First-principles data

MnZrO3 (Pnma) by r2SCAN+U => D_calc 5.40 g/cm^3, energy relative to the most stable decomposition products 60 meV per atom
Hg2Cu2SiSe5 (C2, monoclinic) by r2SCAN+rVV10 => D_calc 6.72 g/cm^3, energy relative to the most stable decomposition products 33 meV per atom, cohesive energy per atom 3.10 eV/atom